Computed values

Cs4BaI6 (I4/mmm) by DD-RSH-CAM with spin-orbit coupling -> calculated energy by which the lowest direct gap exceeds the band gap with the DD-RSH-CAM functional 0.02 eV
LiGeBr3 (Pnma, No. 62) by DD-RSH-CAM with spin-orbit coupling -> calculated energy by which the lowest direct gap exceeds the band gap with the DD-RSH-CAM functional 0.12 eV
Cs2Se3 (Cmc2_1, No. 36) by DD-RSH-CAM with spin-orbit coupling -> calculated energy by which the lowest direct gap exceeds the band gap with the DD-RSH-CAM functional 0.08 eV
PbI2 (Fd-3m, No. 227) by DD-RSH-CAM with spin-orbit coupling -> calculated energy by which the lowest direct gap exceeds the band gap with the DD-RSH-CAM functional 0.18 eV
RbIBr2 (Pnma, No. 62) by DD-RSH-CAM with spin-orbit coupling -> calculated energy by which the lowest direct gap exceeds the band gap with the DD-RSH-CAM functional 0.00 eV
ordered In0.5Al0.5N (Pna2_1, No. 33) by DD-RSH-CAM with spin-orbit coupling -> calculated energy by which the lowest direct gap exceeds the band gap with the DD-RSH-CAM functional 0.00 eV
GaAgTeSe (Pna2_1, No. 33) by DD-RSH-CAM with spin-orbit coupling -> calculated energy by which the lowest direct gap exceeds the band gap with the DD-RSH-CAM functional 0.00 eV
AgLi2Na2Cl5 (Immm, No. 71) by DD-RSH-CAM with spin-orbit coupling -> calculated energy by which the lowest direct gap exceeds the band gap with the DD-RSH-CAM functional 0.59 eV
Zn5Sb2Br4 (C2, No. 5) by DD-RSH-CAM with spin-orbit coupling -> calculated energy by which the lowest direct gap exceeds the band gap with the DD-RSH-CAM functional 0.00 eV
BeKSb (P-6m2, No. 187) by DD-RSH-CAM with spin-orbit coupling -> calculated energy by which the lowest direct gap exceeds the band gap with the DD-RSH-CAM functional 0.51 eV
NaCaIBr2 (P-1) by DD-RSH-CAM with spin-orbit coupling -> calculated energy by which the lowest direct gap exceeds the band gap with the DD-RSH-CAM functional 0.00 eV
HgI2 (I-42d, No. 122) by DD-RSH-CAM with spin-orbit coupling -> calculated energy by which the lowest direct gap exceeds the band gap with the DD-RSH-CAM functional 0.00 eV